{"compound": "Li₂PbGeS₄", "space_group": "I4̄2m, #121", "method": "r2SCAN+rVV10", "B0 [GPa]": 48}